DFT results

- normal Si-N bond in the near-interface region of the Si3N4/Si(001) stack, 1.8 Å into the amorphous Si3N4 from interface 1, total charge 0, reaction: among the atoms of Si-N + H2O, a step that breaks Si-N and O-H and forms Si-O and N-H: HISS (remark: one path at one site in one model; a more direct path may be much lower; more than one step, with one saddle converged; not checked against measurements) ΔETS vs. neutral site + H2O(g) 1.80 eV